DD-r²SCAN predicts that V$_{Si}$ in low quartz (SiO$_{2}$) (minimum-energy configuration at every charge state) (remark: depends on the cell's size; not checked against measurements) has a lowest principal value of the elastic dipole (positive if it expands the crystal) (charge 0) of -23.5 eV, a middle principal value of the elastic dipole (positive if it expands the crystal) (charge 0) of 0.6 eV and a highest principal value of the elastic dipole (positive if it expands the crystal) (charge 0) of 12.4 eV.
HSEsol gives F$_{O}$ in monoclinic HfO$_{2}$ (P2$_{1}$/c, no. 14) (minimum-energy configuration at every charge state) (remark: not checked against measurements) a lowest principal value of the elastic dipole (positive if it expands the crystal) (charge -1, Fermi level at the valence band top) of 0.5 eV, a middle principal value of the elastic dipole (positive if it expands the crystal) (charge -1, Fermi level at the valence band top) of 3.2 eV and a highest principal value of the elastic dipole (positive if it expands the crystal) (charge -1, Fermi level at the valence band top) of 12.3 eV.
DFT (PBEsol) gives C$_{i}$ in diamond cubic Si (lowest-energy structure on the migration pathway) (remark: the same calculation in r2SCAN missed its lab check) a lowest principal value of the elastic dipole (positive if it expands the crystal) (charge 0) of -5.0 eV, a middle principal value of the elastic dipole (positive if it expands the crystal) (charge 0) of 3.6 eV and a highest principal value of the elastic dipole (positive if it expands the crystal) (charge 0) of 13.4 eV.
DD-r²SCAN gives a N$_{i}$-H$_{i}$ pair in 2H-AlN (minimum-energy configuration at every charge state) (remark: not checked against measurements) a lowest principal value of the elastic dipole (positive if it expands the crystal) (charge -2, Fermi level at the valence band top) of 4.7 eV, a middle principal value of the elastic dipole (positive if it expands the crystal) (charge -2, Fermi level at the valence band top) of 25.9 eV and a highest principal value of the elastic dipole (positive if it expands the crystal) (charge -2, Fermi level at the valence band top) of 26.0 eV.
hybrid DFT (HSE06) gives Ru$_{In}$ in bixbyite In$_{2}$O$_{3}$ (Ia$\bar{3}$, no. 206) (minimum-energy configuration at every charge state) (remark: the supercell may bias an open shell's anisotropy; not checked against measurements) a lowest principal value of the elastic dipole (positive if it expands the crystal) (charge +2, Fermi level at the valence band top) of -6.3 eV, a middle principal value of the elastic dipole (positive if it expands the crystal) (charge +2, Fermi level at the valence band top) of -6.3 eV and a highest principal value of the elastic dipole (positive if it expands the crystal) (charge +2, Fermi level at the valence band top) of -1.5 eV.
DFT (PBEsol) gives Fe$_{Ta}$ in θ-TaN (P$\bar{6}$m2, no. 187) (remark: not checked against measurements) a lowest principal value of the elastic dipole (positive if it expands the crystal) of -12.7 eV, a middle principal value of the elastic dipole (positive if it expands the crystal) of -4.9 eV and a highest principal value of the elastic dipole (positive if it expands the crystal) of -4.9 eV.
DFT (r2SCAN) gives Ge on Ga's site next to a vacancy of Ga in wurtzite GaN (P63mc) (in its lowest form at each charge) (remark: not checked against measurements) a lowest principal value of the elastic dipole (positive if it expands the crystal) (charge 0) of -0.4 eV, a middle principal value of the elastic dipole (positive if it expands the crystal) (charge 0) of -0.2 eV and a highest principal value of the elastic dipole (positive if it expands the crystal) (charge 0) of 3.4 eV.
DFT (r2SCAN) predicts that a P$_{C}$-F$_{C}$ pair in 4H-SiC (minimum-energy configuration at every charge state) (remark: not checked against measurements) has a lowest principal value of the elastic dipole (positive if it expands the crystal) (charge 0) of 3.3 eV, a middle principal value of the elastic dipole (positive if it expands the crystal) (charge 0) of 22.0 eV and a highest principal value of the elastic dipole (positive if it expands the crystal) (charge 0) of 48.1 eV.
RPBE predicts that Zn$_{Ti}$ in α-Ti (P6$_{3}$/mmc, no. 194) (remark: the same calculation in PBEsol missed its lab check) has a lowest principal value of the elastic dipole (positive if it expands the crystal) of -2.7 eV, a middle principal value of the elastic dipole (positive if it expands the crystal) of -2.7 eV and a highest principal value of the elastic dipole (positive if it expands the crystal) of -1.5 eV.
DFT (PBEsol) predicts that N$_{i}$ in anatase TiO$_{2}$ (lowest-energy structure on the migration pathway) (remark: not checked against measurements) has a lowest principal value of the elastic dipole (positive if it expands the crystal) (charge +3, Fermi level at the valence band top) of 14.5 eV, a middle principal value of the elastic dipole (positive if it expands the crystal) (charge +3, Fermi level at the valence band top) of 16.5 eV and a highest principal value of the elastic dipole (positive if it expands the crystal) (charge +3, Fermi level at the valence band top) of 18.9 eV.
DFT (r2SCAN) gives an O$_{N}$-C$_{N}$ pair in β-Si$_{3}$N$_{4}$ (minimum-energy configuration at every charge state) (remark: the pair may not be bound; the supercell may bias an open shell's anisotropy; not checked against measurements) a lowest principal value of the elastic dipole (positive if it expands the crystal) (charge +1, Fermi level at the valence band top) of 1.9 eV, a middle principal value of the elastic dipole (positive if it expands the crystal) (charge +1, Fermi level at the valence band top) of 4.9 eV and a highest principal value of the elastic dipole (positive if it expands the crystal) (charge +1, Fermi level at the valence band top) of 5.6 eV.
DFT (r2SCAN) predicts that H$_{i}$ in monoclinic ZrO$_{2}$ (P2$_{1}$/c, no. 14) (lowest-energy structure on the migration pathway) (remark: a rival form or path lies close; not checked against measurements) has a lowest principal value of the elastic dipole (positive if it expands the crystal) (charge +1, Fermi level at the valence band top) of -2.4 eV, a middle principal value of the elastic dipole (positive if it expands the crystal) (charge +1, Fermi level at the valence band top) of 0.2 eV and a highest principal value of the elastic dipole (positive if it expands the crystal) (charge +1, Fermi level at the valence band top) of 5.1 eV.
DFT (r2SCAN) gives a vacancy of Ga next to a vacancy of O in β-Ga2O3 (C2/m) (in its lowest form at each charge) (remark: not checked against measurements) a lowest principal value of the elastic dipole (positive if it expands the crystal) (charge -1, Fermi level at the valence band top) of -12.6 eV, a middle principal value of the elastic dipole (positive if it expands the crystal) (charge -1, Fermi level at the valence band top) of 1.4 eV and a highest principal value of the elastic dipole (positive if it expands the crystal) (charge -1, Fermi level at the valence band top) of 5.2 eV.
DD-r²SCAN gives a V$_{O}$-Si$_{Hf}$ pair in monoclinic ordered Hf$_{0.5}$Zr$_{0.5}$O$_{2}$ (Pc, no. 7) (ordered alloy, lowest-energy configuration for each charge state) (remark: the supercell may bias an open shell's anisotropy; not checked against measurements) a lowest principal value of the elastic dipole (positive if it expands the crystal) (charge -1, Fermi level at the valence band top) of 0.8 eV, a middle principal value of the elastic dipole (positive if it expands the crystal) (charge -1, Fermi level at the valence band top) of 4.8 eV and a highest principal value of the elastic dipole (positive if it expands the crystal) (charge -1, Fermi level at the valence band top) of 7.7 eV.
hybrid DFT (HSE06) predicts that C on Al's site next to N on O's site in α-Al2O3 (R-3c) (in its lowest form at each charge) (remark: not checked against measurements) has a lowest principal value of the elastic dipole (positive if it expands the crystal) (charge 0) of -4.6 eV, a middle principal value of the elastic dipole (positive if it expands the crystal) (charge 0) of -1.8 eV and a highest principal value of the elastic dipole (positive if it expands the crystal) (charge 0) of 10.0 eV.
hybrid DFT (HSE06) predicts that Mn on La's site in hexagonal La2O3 (P-3m1) (in its lowest form at each charge) (remark: the supercell may bias an open shell's anisotropy; not checked against measurements) has a lowest principal value of the elastic dipole (positive if it expands the crystal) (charge +2, Fermi level at the valence band top) of -3.5 eV, a middle principal value of the elastic dipole (positive if it expands the crystal) (charge +2, Fermi level at the valence band top) of -3.3 eV and a highest principal value of the elastic dipole (positive if it expands the crystal) (charge +2, Fermi level at the valence band top) of 8.2 eV.
DFT (r2SCAN) gives H$_{i}$ in cubic BAs (minimum-energy configuration at every charge state) (remark: not checked against measurements) a lowest principal value of the elastic dipole (positive if it expands the crystal) (charge -1, Fermi level at the valence band top) of 3.5 eV, a middle principal value of the elastic dipole (positive if it expands the crystal) (charge -1, Fermi level at the valence band top) of 3.5 eV and a highest principal value of the elastic dipole (positive if it expands the crystal) (charge -1, Fermi level at the valence band top) of 10.4 eV.
DD-r²SCAN predicts that an O$_{i}$-Al$_{Ga}$ pair in monoclinic InGaZnO$_{4}$ (P2/m, no. 10) (ordered cations, ground-state configuration in each charge state) (remark: not checked against measurements) has a lowest principal value of the elastic dipole (positive if it expands the crystal) (charge 0) of 3.5 eV, a middle principal value of the elastic dipole (positive if it expands the crystal) (charge 0) of 3.7 eV and a highest principal value of the elastic dipole (positive if it expands the crystal) (charge 0) of 14.3 eV.
DFT (r2SCAN) predicts that N on P's site next to a vacancy of In in zinc-blende InP (F-43m) (in its lowest form at each charge) has a lowest principal value of the elastic dipole (positive if it expands the crystal) (charge -3, Fermi level at the valence band top) of -15.9 eV, a middle principal value of the elastic dipole (positive if it expands the crystal) (charge -3, Fermi level at the valence band top) of -15.9 eV and a highest principal value of the elastic dipole (positive if it expands the crystal) (charge -3, Fermi level at the valence band top) of -10.8 eV.
hybrid DFT (HSE06) gives N$_{i}$ in B1 MgO (lowest-energy structure on the migration pathway) (remark: the supercell may bias an open shell's anisotropy; not checked against measurements) a lowest principal value of the elastic dipole (positive if it expands the crystal) (charge +1, Fermi level at the valence band top) of 13.2 eV, a middle principal value of the elastic dipole (positive if it expands the crystal) (charge +1, Fermi level at the valence band top) of 13.2 eV and a highest principal value of the elastic dipole (positive if it expands the crystal) (charge +1, Fermi level at the valence band top) of 20.4 eV.